Calculated properties

| formula | symmetry | case | method | remark | result | lab value |
|---|---|---|---|---|---|---|
| TiWRu₂ | No. 123 | - | DFT-PBEsol | - | density of states within about 0.2 eV of the Fermi level 0.688 states/eV per atom; mean Fermi velocity 4.745 10⁵ m/s | - |
| NaLiMn₂O₄ | No. 3 | - | SevenNet-0+D3(BJ) (machine-learned potential) | - | volume 10.3 Å³/atom | - |
| Ti₄C₃N | No. 166 | on the lattice of Zr4C3N | DFT-PBEsol | - | density of states within about 0.2 eV of the Fermi level 0.247 states/eV per atom | - |
| α-lithium metagallate | No. 166 | +2.4% uniaxial strain along [11-20], other dimensions held | WC | - | hole mass (harmonic mean over directions) 1.576 m_e | - |
| Co5Ag2Cu | P3m1 | - | LDA (VWN) | - | magnetic moment 0.99 μB/atom | - |
| Al6N5P | Cm | - | MACE-MPA-0 (machine-learned potential) | - | formation energy -1.20 eV/atom | - |
| CuC2N2Se2 | - | sheet | r2SCAN+SOC | doubtful: it includes the strain energy of another functional's geometry | formation energy 0.36 eV/atom | - |
| TiSn₂O₆ | No. 5 | - | DFT-r2SCAN | doubtful | electron effective mass 0.89 m_e | - |
| cubic cadmium(II) telluride | - | -1% biaxial strain in the (110) plane | B3LYP | - | calculated smallest direct gap 1.899 eV | unstrained CdTe (F-43m): band gap 1.49 eV (300 K) |
| Ni3Cu | I4/mmm | +3% uniaxial strain along [110] | DFT-PBE | - | volume 11.2 Å³/atom | - |
| cubic perovskite caesium cadmium fluoride | No. 221 | - | DFT-PBEsol | - | formation energy -2.45 eV/atom | - |
| HfZrMo2N4 | P-6m2 | - | DFT-r2SCAN | - | density of states within about 0.4 eV of the Fermi level 0.248 states/eV per atom | - |
| ordered WS₀.₅Se₁.₅ | No. 156 | -0.75% uniaxial strain along [1-100] | GW (G₀W₀@PBEsol) | - | calculated band gap 1.37 eV | - |
| Ni₂AsBi | No. 187 | +1.5% biaxial strain in the (0001) plane | PET-MAD-S 1.6 (machine-learned potential) | - | volume 16.9 Å³/atom | - |
| MnNi₂Cu | No. 65 | -0.5% uniaxial strain along [100] | PET-OMat-S (machine-learned potential) | doubtful: it relaxed to a cell whose proportions differ from the given one's by over 8% | energy relative to the unstrained cell 0.168 meV/atom; uniaxial stress, positive in tension -0.883 GPa | - |
| Ga3P2As | Cm | - | DFT-PBEsol | - | formation energy -0.36 eV/atom | - |
| Pt₃S₂Se₄ | No. 12 | -1.6% biaxial strain in the (001) plane | PBE+D3(BJ) | - | lowest optical phonon at the zone centre (negative if imaginary) 93.56 cm⁻¹ | - |
| bismuth oxysulphide (Bi₂O₂S) | No. 139 | - | DFT-PBE | - | elastic constant C11 159.3 GPa; elastic constant C12 67.36 GPa; elastic constant C13 37.83 GPa; elastic constant C33 130.8 GPa; elastic constant C44 -3.70 GPa | - |
| ordered Cd₀.₇₅Zn₀.₂₅Se | No. 8 | -2% biaxial strain in the (010) plane | DFT-PBEsol | - | electron effective mass 0.07 m_e | - |
| ordered Hf₀.₇₅Zr₀.₂₅O₂ | No. 115 | +2% biaxial strain in the (100) plane, other dimensions held | DFT-r2SCAN | - | electron effective mass 1.14 m_e | - |
| PbSi₅C₆ | No. 8 | - | HSE06@PBE | - | calculated band gap 1.47 eV | - |
| TiMoSSe3 | P3m1 | -2% biaxial strain in the (0001) plane | GFN1-xTB (tight binding) | doubtful: it relaxed to a cell whose proportions differ from the given one's by over 8% | volume 18.6 Å³/atom | - |
| SbInS2 | P-6m2 | - | DFT-PBE | - | formation energy -0.04 eV/atom | - |
| Al₃As₂Sb | No. 119 | +2% biaxial strain in the (001) plane, other dimensions held | DFT-PBEsol | - | calculated smallest direct gap 0.873 eV | - |